Simulation summary

According to r2SCAN, Nd3ZnO [Cmcm] has a mean imaginary relative permittivity ε″ due to interband transitions in the 800–2500 nm range of 34.4, an average C_abs/V of a small sphere in water (λ = 700–1350 nm) of 5.6 μm² per μm³ and an average C_abs/V of a small sphere in water (λ = 400–700 nm) of 24.6 μm² per μm³. At the r2SCAN level, monoclinic FeIrO4 [P2/c, no. 13] shows a volume per atom of 10.2 Å3/atom. At the r2SCAN level, hexagonal CaAl9HfO15(BO3) [P6_3/m, no. 176] shows a volume per atom of 9.3 Å3/atom. At the r2SCAN level, hexagonal YZn5 [P6/mmm, no. 191] shows an electron-phonon resistivity at 300 K along the direction of highest conductivity of 12.07 μΩ·cm.